Relaxed structures from a DFT study of the ligand transfer Cl* + Zn(CH3)2 → CH3* + ZnCl(CH3), which hands CH3 to a top Hf atom (originally bonded to 4 O and 3 Cl) on chlorinated monoclinic HfO2(-111), with 9.2 Cl per nm²

They can include metastable forms and reference structures, such as a clean host or a free molecule. Learned potentials proposed many of the starting structures, and made any amorphous part.

A slab (CCl23H3Hf36O60), relaxed in r2SCAN+rVV10 with the first 42 atoms held:
123
Lattice="11.8704 0 0 -4.9449 11.0328 0 0 0 27.5" pbc="T T F"
Cl 4.511 2.11 6
Cl -1.092 5.788 6.001
Cl 5.171 9.465 6
Cl -0.351 2.509 6.469
Cl 5.913 6.187 6.468
Cl 0.31 9.863 6.469
Cl 7.944 3.608 6.684
Cl 2.34 7.286 6.684
Cl -3.265 10.963 6.684
Cl 7.888 0.628 6.99
Cl 2.283 4.305 6.99
Cl -3.322 7.982 6.99
O 10.39 0.469 8.192
Hf 9.594 2.335 8.177
O 4.785 4.146 8.191
Hf 3.989 6.012 8.177
O -0.821 7.824 8.192
Hf -1.616 9.69 8.177
Hf 3.752 2.41 8.281
Hf -1.853 6.087 8.281
Hf 4.413 9.765 8.281
O 4.139 0.48 8.472
O -1.466 4.158 8.473
O 4.799 7.835 8.473
Hf 6.124 0.074 8.667
Hf 0.519 3.752 8.666
Hf 6.784 7.429 8.666
O 1.78 2.051 8.759
O 8.045 5.729 8.76
O 2.44 9.406 8.759
Hf 0.452 0.42 8.874
Hf 6.717 4.098 8.874
Hf 1.112 7.775 8.874
O 5.896 2.092 9.122
O 0.29 5.77 9.121
O 6.556 9.447 9.121
O -0.585 2.196 9.509
O 5.681 5.873 9.509
O 0.076 9.551 9.509
O 8.383 2.891 9.671
O 2.777 6.569 9.671
O -2.828 10.246 9.671
O 3.773 2.913 10.365
O -1.845 6.629 10.364
O 4.415 10.264 10.4
O 6.641 0.18 10.744
O 1.006 3.865 10.724
O 7.269 7.56 10.763
O 0.227 0.293 10.978
O 6.488 3.954 10.999
O 0.897 7.663 10.987
Hf 5.483 2.012 11.238
Hf -0.182 5.721 11.267
Hf 6.101 9.388 11.281
O 4.209 0.417 11.429
O -1.42 4.085 11.438
O 4.856 7.76 11.487
Hf -0.291 2.309 11.614
Hf -2.668 10.857 11.647
Hf 8.522 3.476 11.67
Hf 5.98 6.009 11.706
Hf 2.921 7.162 11.697
Hf 0.397 9.67 11.651
O 9.667 1.683 11.82
Hf 2.777 3.755 11.894
O 4.057 5.348 11.869
O -1.529 9.068 11.851
Hf 8.436 0.042 12.007
Hf -2.786 7.433 11.954
O 1.755 1.837 12.261
O 8.036 5.51 12.251
O 2.428 9.162 12.349
O 7.242 1.874 12.533
O 1.603 5.594 12.464
O -3.95 9.308 12.495
O 4.495 2.821 12.829
O -1.135 6.514 12.849
O 5.167 10.2 12.89
O -0.094 2.925 13.63
O 2.629 0.006 13.75
O 8.849 3.567 13.747
O 0.546 10.319 13.654
O 6.075 6.428 13.753
O 3.246 7.18 13.784
O 2.435 3.732 14.029
O -3.222 7.394 14.109
O 3.043 11 14.202
Hf 1.539 1.719 14.391
O 6.496 3.714 14.432
Hf 7.794 5.376 14.375
O 0.801 7.452 14.401
O 0.238 0.095 14.475
Hf 2.105 5.73 14.531
Hf 2.239 8.987 14.478
Hf -3.444 9.424 14.527
Hf 7.764 1.996 14.592
Hf 4.521 3.379 14.737
O 9.749 1.592 14.762
O -1.476 9.035 14.819
Hf -1.132 7.075 14.948
Hf 5.189 10.68 14.991
Hf -1.366 3.45 15.114
O -2.141 5.316 15.094
O 4.18 8.918 15.149
Hf -0.692 10.873 15.138
O 3.423 1.766 15.254
O 3.997 5.189 15.357
Hf 4.884 7.057 15.632
Cl 0.363 5.077 16.19
Cl 6.775 8.84 16.22
Cl 5.897 1.708 16.315
Cl 0.328 2.147 16.594
Cl 6.918 5.74 16.623
Cl 0.978 9.733 16.61
Cl 2.501 7.14 16.655
Cl 8.695 3.15 16.843
Cl -2.574 10.641 16.83
Cl -1.638 7.362 17.292
Cl 4.488 11.004 17.285
C 4.975 7.338 17.897
H 4.374 8.204 18.191
H 5.964 7.456 18.339
H 4.517 6.459 18.365
